Relaxed structures from a DFT study of the gas-phase protolysis Ru(acac)3 + HI → Ru(acac)2I + Hacac; Hacac: acetylacetone (enol), acac: acetylacetonate

They can include metastable forms and fragments. Learned potentials proposed many of the starting structures.

A free molecule (10 C, 14 H, 1 I, 4 O and 1 Ru atoms, doublet), relaxed in ωB97X-D3(BJ):
30
pbc="F F F"
Ru 0.053 -0.269 0.038
C -3.863 -1.076 -1.42
H -4.299 -1.164 -2.423
H -4.313 -0.215 -0.9
H -4.096 -1.975 -0.83
C -2.371 -0.878 -1.458
O -1.797 -0.906 -0.316
C -1.707 -0.713 -2.683
H -2.309 -0.717 -3.591
C -0.312 -0.666 -2.824
C 0.316 -0.643 -4.192
H -0.424 -0.763 -4.994
H 0.838 0.318 -4.317
H 1.072 -1.44 -4.259
O 0.519 -0.668 -1.853
C 3.89 0.993 1.448
H 4.008 1.857 0.776
H 4.289 1.245 2.439
H 4.466 0.16 1.016
C 2.432 0.617 1.495
O 1.954 0.211 0.384
C 1.714 0.735 2.696
H 2.252 1.111 3.566
C 0.36 0.402 2.87
C -0.287 0.557 4.222
H -1.07 1.327 4.149
H 0.433 0.842 5
H -0.78 -0.387 4.499
O -0.417 -0.035 1.958
I -0.553 2.139 -0.498

The products' complex (15 C, 22 H, 1 I, 6 O and 1 Ru atoms, doublet), relaxed in ωB97X-D3(BJ):
45
pbc="F F F"
Ru -0.717 -0.218 -0.199
C 0.762 0.645 -3.33
H 1.296 -0.288 -3.103
H 1.131 1.083 -4.266
H -0.303 0.383 -3.416
C 0.921 1.587 -2.18
O 0.498 1.277 -1.034
C 1.554 2.862 -2.359
H 1.946 3.126 -3.34
C 1.643 3.778 -1.336
C 2.266 5.129 -1.493
H 2.654 5.279 -2.509
H 1.516 5.902 -1.268
H 3.084 5.241 -0.765
O 1.178 3.552 -0.119
C -2.929 -3.462 1.454
H -3.952 -3.096 1.274
H -2.9 -4.546 1.283
H -2.68 -3.242 2.503
C -1.986 -2.709 0.549
O -1.87 -1.476 0.824
C -1.338 -3.389 -0.502
H -1.546 -4.455 -0.599
C -0.475 -2.823 -1.449
C 0.119 -3.694 -2.529
H -0.224 -3.327 -3.508
H -0.161 -4.75 -2.42
H 1.216 -3.601 -2.505
O -0.126 -1.597 -1.518
C -1.605 2.073 3.291
H -1.334 1.963 4.349
H -1.361 3.091 2.952
H -2.691 1.94 3.169
C -0.896 1.079 2.406
O -1.163 1.188 1.167
C 0.014 0.163 2.967
H 0.154 0.192 4.048
C 0.86 -0.675 2.225
C 1.937 -1.466 2.927
H 1.807 -2.533 2.69
H 1.919 -1.325 4.016
H 2.919 -1.161 2.536
O 0.837 -0.817 0.959
I -2.742 0.475 -1.719
H 0.77 2.645 -0.125
